compound; symmetry; case; method; remark; result; experiment
15R-CSi; -; -; r2SCAN; -; "a-axis length 3.078 Å; cell length c 37.77 Å; mass per unit volume 3.222 g/cm³; mean nearest-neighbor separation 1.885 Å; minimum distance from Si to its nearest neighbors 1.884 Å; longest Si–X distance (X = first-shell neighbor) 1.894 Å"; a = 3.073, c = 37.7 Å (15R1 (cchch stacking), hexagonal axes), density 3.21 g/cm³ (15R)
Al₂Co₂Ge; P-3m1; -; SevenNet-0 (machine-learned potential); -; "elastic constant C44 49.20 GPa; polycrystalline Poisson's ratio ν (Hill average) 0.333; polycrystalline longitudinal sound velocity 5.691 km s⁻¹; transverse wave speed c_T in a polycrystalline solid 2.846 km s⁻¹; elastic-constant Debye temperature T_D 399.7 K"; -
ordered Zn₀.₂₅Cd₀.₅Hg₀.₂₅S; P-42m; -; r2SCANh; -; mean atomic volume 23.9 Å³ per atom; -
NiTi₂W; P4/mmm; -; SevenNet-l3i5 (machine-learned potential); without LO-TO splitting; ω_max(Γ) 245 1/cm; -
InGa7Se6S2; P3m1; -; r2SCAN+D3(BJ); -; mean atomic volume 24.3 Å³ per atom; -
Ag₃Ca₂La; P4/mmm; on the lattice of Ca2Mg3La; HSE06; -; density of states within about 0.2 eV of the Fermi energy 0.592 states/eV per atom; -
CdAgBi; P63mc; -; SevenNet-0 (machine-learned potential); -; "elastic constant C11 56.64 GPa; elastic constant C12 60.12 GPa; elastic constant C13 45.88 GPa; elastic constant C33 59.11 GPa; elastic constant C44 8.63 GPa"; -
ordered CdS₀.₇₅Te₀.₂₅; Amm2; -; OFR2; -; ΔH_f -0.64 eV atom⁻¹; -
CdInScSe₃; Cmcm; -; PBEsol; -; compression modulus 33 GPa; -
Ca2MgTeS2; C2/c; -; PBEsol; -; "transverse wave speed c_T in a polycrystalline solid 3.150 km s⁻¹; elastic-constant Debye temperature T_D 361.8 K"; -
Ge₂PtYZn; F222; -; HSE06; -; mean atomic volume 18.0 Å³ per atom; -
WMnNiAl; F-43m; -; PBEsol; -; "density of states within about 0.2 eV of the Fermi energy 1.155 states/eV per atom; average electron speed at the Fermi level 2.520 10⁵ m/s"; -
S₃W; P6/mmm; -; HSE12s+SOC; -; mean atomic volume 27.1 Å³ per atom; -
NbWTe4; Cm; -; HSE06; doubtful: it includes the strain energy of another functional's geometry; ΔH_f -0.33 eV atom⁻¹; -
BeSeTeZn; Pmm2; +3.6% uniaxial strain along [001], other dimensions held; LDA; -; theoretical band gap E_g 1.22 eV; -
AuCCoSr₂; P4/mmm; -; HSE06; -; "elastic constant C33 267.7 GPa; elastic constant C44 14.81 GPa; polycrystalline Poisson's ratio ν (Hill average) 0.287; polycrystalline longitudinal sound velocity 4.024 km s⁻¹; transverse wave speed c_T in a polycrystalline solid 2.200 km s⁻¹; elastic-constant Debye temperature T_D 261.9 K"; -